When LaY2In6 [P6/mmm] is calculated with PET-OMAD-S (machine-learned potential) (remark: without LO-TO splitting), the highest-frequency Γ mode without LO–TO splitting is 174 cm-1.

We ran GGA-PBEsol on Al$_{\mathrm{Y}}^{0}$ (12-fold site) in Y$_{3}$Co$_{2}$Al$_{9}$ [C2/m] (28-atom cell) (remark: doubtful: it relaxed to a cell whose proportions differ from the given one's by over 8%) and found that its density of states N(E) averaged over approximately E$_{F}$ ± 0.4 eV is 0.427 states/eV per atom.

We ran WC on BaPd$_{2}$Cu$_{3}$ [P6/mmm] and found that its density of states N(E) averaged over approximately E$_{F}$ ± 0.4 eV is 0.306 states/eV per atom.

When Sc$_{\mathrm{Hf}}$ in HfSn$_{3}$S$_{7}$Te [P3m1] (1 in 4) is calculated with rVV10, the substitution energy is 0.09 eV.

When a freestanding sheet of Ta$_{2}$Mo$_{3}$S$_{10}$ [Cm] (1 layer) is calculated with rVV10, the cleavage energy is 0.49 J/m^2.

We ran r²SCAN on W$_{\mathrm{Ti}}$ in NiAs-type TiSe (1 in 18) and found that its cell length a is 3.422 Å, its c is 6.740 Å, its avg. dopant–NN distance (6 neighbors) is 2.615 Å and its relative variation of the volume per atom is -0.396 %.

When Te$_{\mathrm{Br}}$ in C$_{2}$NH$_{8}$Br [P2$_{1}$/m] (1 in 4) is calculated with DFT-LDA, the calculated maximum gap around the Fermi energy is 3.667 eV and the calculated gap between the highest occupied and lowest unoccupied levels is 0.000 eV.

We ran r²SCAN on a neutral Au vacancy in AuAgIn4 [P4/mmm] (24-atom cell) and found that its density of states N(E) averaged over approximately E$_{F}$ ± 0.4 eV is 0.362 states/eV per atom.

When Au$_{\mathrm{Rh}}$ in TiIr$_{6}$Rh [Fm$\bar{3}$m] (1 in 4) is calculated with r²SCAN, the density of states N(E) averaged over approximately E$_{F}$ ± 0.4 eV is 0.826 states/eV per atom.

We ran PBEsol+DMFT on CoPtNi$_{2}$ [I4/mmm] and found that its largest paramagnetic-state d-shell local moment at long times is 1.391 Bohr magnetons and its instantaneous d-shell moment (maximum over sites) is 1.813 Bohr magnetons.

We ran rVV10 on Sr$_{2}$ZnO$_{2}$I$_{2}$ [I4/mmm] and found that its calculated energy band gap is 1.30 eV.

When Mg$_{2}$Zr$_{6}$Co$_{5}$Ru$_{3}$ [Pm] is calculated with r²SCAN, the net magnetization is 0.16 μB/atom.